Computed values

| Compound | Symmetry | Functional | Result |
|---|---|---|---|
| MgAu2 | I4/mmm, #139 | r2SCAN meta-GGA | energy given off on taking up N2 1.57 eV per molecule; mass that the first step takes up as N2 0.7 % |
| L12 YPt3 | - | r2SCAN meta-GGA | energy given off on taking up N2 0.14 eV per molecule; mass that the first step takes up as N2 0.6 % |
| LaPtSb | P6_3mc, #186 | r2SCAN meta-GGA | energy given off on taking up N2 0.63 eV per molecule; mass that the first step takes up as N2 3.1 % |
| GdMgAu5 | I-4m2, #119 | r2SCAN meta-GGA | energy given off on taking up N2 2.56 eV per molecule; mass that the first step takes up as N2 0.4 % |
| CaIn2Sb2 | P6_3/mmc, #194 | r2SCAN+rVV10 | energy given off on taking up N2 0.47 eV per molecule |
| GdPtGe | Pnma, #62 | r2SCAN meta-GGA | energy given off on taking up N2 2.57 eV per molecule; mass that the first step takes up as N2 1.6 % |
| NdAuBi2 | P4/nmm, #129 | r2SCAN+rVV10 | energy given off on taking up N2 1.02 eV per molecule |